Crystal, Symmetry, Functional, Remark, Total magnetic moment per atom [Bohr magnetons per atom]
monoclinic La₂TiTaO₃N₃, "Pc, monoclinic", DFT (r2SCAN), -, 0.00
hexagonal Zr₂Sn, "P6₃/mmc, hexagonal", DFT (PBEsol), -, 0.00
monoclinic Cd₄Si₂O₇F₂, "P2₁/c, monoclinic", DFT (r2SCAN), -, 0.00
orthorhombic ScMo₂C₂H, "Imm2, orthorhombic", DFT (r2SCAN), -, 0.00
dolomite-type MgSn(BO₃)₂, -, DFT (r2SCAN), -, 0.00
monoclinic Ba₃Sr₂Ge₂N₆, "C2/c, monoclinic", hybrid DFT (HSE06), -, 0.00
rhombohedral Mg₇NiO₈, "R-3m, rhombohedral", r²SCAN+U, the magnetic order is undecided, 0.12
rhombohedral Sn₂Ge₃Te₃SeS, "R3m, rhombohedral", r²SCAN+rVV10, -, 0.00
CuNi6O12, Imm2, DFT (r2SCAN), -, 0.05
monoclinic lithium triniobate, "P2₁/c, monoclinic", r²SCANh, -, 0.00
rhombohedral KTlSc₄Te₈, "R3m, rhombohedral", DFT (PBEsol), -, 0.00
InGeS, P-3m1, r²SCAN+rVV10, -, 0.00
hexagonal Mg₂Pt₃O₈, "P6₃mc, hexagonal", DFT (r2SCAN), -, 0.00
tetragonal PtTi₃O₈, "P-42₁m, tetragonal", r²SCAN+U, -, 0.00
orthorhombic Cu₆Mn₁₃Ga₅Te₂₄, "C222, orthorhombic", r²SCAN+rVV10, -, 0.08
hexagonal boron nitride, "P6₃/mmc, hexagonal", DFT (r2SCAN), -, 0.00